DFT results

Y6IrS5 (C2/m, #12) by DFT (PBEsol) => resistivity ρ at 300 K 78.7 uOhm cm
AgMgInTe3 (Cm, #8) by r2SCAN meta-GGA => formation energy per atom -0.59 eV atom⁻¹
LaTeI (Pmmn) by r2SCAN meta-GGA => theoretical density 4.79 g/cm3, decomposition energy (negative if stable) 37 meV atom⁻¹, atomization energy per atom 4.29 eV atom⁻¹
Lu2Zr2O7 (C2/m, #12) by PBE0 => formation energy per atom -3.56 eV atom⁻¹
Pr5Si4 (P41212, #92) by r2SCAN meta-GGA => theoretical density 5.56 g/cm3, decomposition energy (negative if stable) -1 meV atom⁻¹, density of states at the Fermi level 0.69 per eV per atom; vs observed: density 5.829 g/cm³ (X-ray)
Ca3Mn2O7 (Cmc21, #36) by Boltzmann equation in the hybrid HSE06 => relative weight of the Wigner coherence term in κ_lat at 300 K (BTE with the HSE06 hybrid functional) 17.02 %, avg. phonon linewidth/frequency (300 K, BTE, HSE06) 2.39 %
KCa(CO3)F (P-6m2, #187) by r2SCAN meta-GGA => modulus of elasticity in shear 31 GPa, Young's modulus 80 GPa
Ni3InGa2 (P6/mmm, #191) by r2SCAN meta-GGA => formation energy per atom -0.34 eV atom⁻¹
MgZn2-type TmRu2 by r2SCAN meta-GGA (remark: 4f moments left out) => maximum local moment m_max 0.09 μ_B, volume magnetization μ0M 0.03 T, spin polarization ratio at the Fermi energy (absolute value) 10 %
CuGaSnS4 (I-4, #82) by r2SCAN+rVV10 => formation energy per atom -0.59 eV atom⁻¹
Ca3Pd2Ga2(111) surface (Pbcm, #57) by DFT (PBEsol) => surface energy γ 0.92 J/m^2
Sr2Cd6In (Cmcm), (001) surface by r2SCAN meta-GGA => surface energy γ 0.55 J/m^2
MgAgBi (F-43m, #216) by Boltzmann equation in r2SCAN+rVV10 => coherence fraction κC/(κP + κC) at 300 K from r2SCAN BTE calculations 2.78 %, mode-averaged phonon linewidth normalized by frequency at 300 K in r2SCAN with van der Waals corrections 2.5 %
ZnCrF5 (P-1, #2) by r2SCAN+U => modulus of elasticity in shear 29 GPa, Young's modulus 72 GPa
CsSb2S4 (P-1) by derived from AMSET without the carriers' screening of phonons (r2SCAN's bands fitted to HSE06's, with spin-orbit coupling), and from the phonons' Boltzmann equation (r2SCAN+rVV10) => dimensionless figure of merit at 600 K, optimised over electron concentration, with the phonon thermal conductivity scaled from 300 K 0.303
Ba3SiO5(112) surface (I4/mcm, #140) by r2SCAN meta-GGA (remark: may be polar) => surface energy γ 1.47 J/m^2